Relaxed structures from a DFT study of the gas-phase insertion IrCl3 + SiF2 → Ir(SiClF2)Cl2

They can include metastable forms and fragments. Learned potentials proposed many of the starting structures.

A free molecule (3 Cl, 2 F, 1 Ir and 1 Si atoms, triplet), relaxed in ωB97X-D3(BJ):
7
pbc="F F F"
Ir -0.642 1.365 0.275
Cl 0.071 2.107 -1.652
Cl -1.456 0.912 2.244
F -0.258 -1.255 -1.536
Si 0.239 -0.716 -0.135
F -0.209 -1.778 0.946
Cl 2.255 -0.636 -0.142

A free molecule (3 Cl, 2 F, 1 Ir and 1 Si atoms, singlet), relaxed in ωB97X-D3(BJ):
7
pbc="F F F"
Ir -1.127 1.013 0.223
Cl -1.237 1.699 -1.836
Cl -1.115 0.605 2.363
F 0.102 -1.925 0.557
Si 0.474 -0.562 -0.158
F 0.642 -0.897 -1.695
Cl 2.261 0.067 0.545

The reactants' complex (3 Cl, 2 F, 1 Ir and 1 Si atoms, triplet), relaxed in ωB97X-D3(BJ):
7
pbc="F F F"
Ir 0.449 -0.353 0.85
Cl 2.101 1.173 0.803
Cl -1.457 -1.189 1.703
Cl 1.609 -2.253 0.447
F -2.058 0.32 -1.271
Si -0.617 0.646 -0.744
F -0.027 1.657 -1.788
